Simulation summary

gaseous SnF2(NH2)2, name: diamidodifluorotin
functional: binary-encounter-Bethe (BEB) theory on G0W0 levels//ωB97X-D3(BJ)
remark: not checked against measurements
total ionisation cross section σ_ion for 12 eV electrons: 0.153 Å²
total ionisation cross section σ_ion for 15 eV electrons: 0.796 Å²
total ionisation cross section σ_ion for 20 eV electrons: 2.87 Å²
total ionisation cross section σ_ion for 30 eV electrons: 6.26 Å²
total ionisation cross section σ_ion for 50 eV electrons: 9.51 Å²
total ionisation cross section σ_ion for 70 eV electrons: 10.6 Å²

gaseous PdOBr, name: bromooxopalladium
functional: binary-encounter-Bethe (BEB) theory on G0W0 levels//ωB97X-D3(BJ)
remark: not checked against measurements
total ionisation cross section σ_ion for 12 eV electrons: 0.596 Å²
total ionisation cross section σ_ion for 15 eV electrons: 2.16 Å²
total ionisation cross section σ_ion for 20 eV electrons: 4.72 Å²
total ionisation cross section σ_ion for 30 eV electrons: 8.02 Å²
total ionisation cross section σ_ion for 50 eV electrons: 10.6 Å²
total ionisation cross section σ_ion for 70 eV electrons: 11.2 Å²